DFT results

A sheet of In5Ga3Te2Se6 (Cm) (2 layers) was studied in DFT-LDA (remark: doubtful), where its VBM depth below vacuum equals 5.61 eV.

the In$_5$PAs$_2$Sb$_2$(100) surface (Imm2, #44) (4.4 Å slab) was studied in hybrid DFT (HSE06), where its VBM depth below vacuum equals 5.43 eV.

the KZnSb(11-20) surface (P-6m2, #187) (9.0 Å slab) was studied in DFT (r2SCAN), where its VBM depth below vacuum equals 3.72 eV.

In experiments on ZnSe (F-43m), the ionisation energy is 6.82 eV (vacuum-cleaved surface). the zinc monoselenide(11-20) surface (R3m, #160) (9.9 Å slab) was studied in HSEsol, where its VBM depth below vacuum equals 6.42 eV.

Within DFT (PBEsol), the (010) surface of InGaS2 (P21/m) (11.0 Å film) is found to have a VBM depth below vacuum of 4.89 eV.

Within DFT-LDA, the (010) surface of Tl2ZrSe3 (P21/m) (8.0 Å film) is found to have a VBM depth below vacuum of 5.53 eV.

Within hybrid DFT (HSE06), the (010) surface of SrSnS2 (P21/m) (10.4 Å film) is found to have a VBM depth below vacuum of 4.07 eV.

The (010) surface of Al5As2Sb3 (Cm) (8.4 Å film) was studied in hybrid DFT (HSE06), where its VBM depth below vacuum equals 5.46 eV.

The (010) surface of SrZnO2 (Pnma) (8.3 Å film) was studied in DFT (PBEsol), where its VBM depth below vacuum equals 4.24 eV.

Cl substituting for F (2-fold site) in a sheet of PtOF2 (1 in 16) was studied in r2SCAN+D3(BJ)-ATM (remark: doubtful: the cell isn't fully relaxed), where its VBM depth below vacuum equals 8.68 eV.

Within MS-B86bl, the Si$_3$Ge$_2$Sn(100) surface (I-4m2, #119) (H-capped slab of thickness 8.0 Å) is found to have a VBM depth below vacuum of 4.36 eV.

Within DFT (PBEsol), the Ga$_2$SeTe$_2$(010) surface (Cc, #9) (7.0 Å slab) is found to have a VBM depth below vacuum of 4.66 eV.

Within DFT-LDA, the LiCdPSe$_4$(100) surface (I-4, #82) (9.3 Å slab) is found to have a VBM depth below vacuum of 5.90 eV.

A (010)-oriented film of strontium tungsten oxide (approximately 12 Å thick, indexed in the unit cell of the ordered structure) was studied in HISS, where its VBM depth below vacuum equals 8.73 eV.

The (100) surface of ScAgTe2 (P-421m) (13.4 Å film) was studied in DFT (PBEsol), where its VBM depth below vacuum equals 5.22 eV.

the K$_2$CdGeSe$_4$(100) surface (I-42m, #121) (7.9 Å slab) was studied in r2SCAN+D3(BJ), where its VBM depth below vacuum equals 6.03 eV.